Within LAK on r2SCAN geometries, an O atom (bonded to 2 In and 2 Zn; 3.94 Å from the defect) at an O vacancy (charge +2; the missing O was bonded to 1 In, 1 Ga and 1 Zn; nearest metals Ga at 2.1 Å, In at 2.4 Å, Zn at 2.4 Å, Zn at 2.8 Å and In at 3.2 Å) in amorphous InGaZnO4 of low density (5.24 g/cm³) (remark: such values missed their lab check; a learned potential made the glass; the sign means little, as η is near 1) is found to have a ¹⁷O QCC (C_Q) of 2.26 MHz.